Computed values

At the DFT (LDA) level, InTa7 [Cmmm] shows a DOS near EF (about ±0.4 eV) of 0.846 states/eV per atom.
According to SG4, AgRh2Zr2 [P4/mbm] has a DOS near EF (about ±0.4 eV) of 0.699 states/eV per atom.
According to r2SCAN+SOC, Al substituting for Ga (site 1 of 3) in La2Au3ZnGa4 [P-4m2] (1 in 16) has a DOS near EF (about ±0.4 eV) of 0.416 states/eV per atom.
At the OFR2 level, a neutral missing Ni atom (V_Ni) in Al2NiPt [I-4m2] (calculated in a cell of 36 atoms) shows a DOS near EF (about ±0.4 eV) of 0.274 states/eV per atom.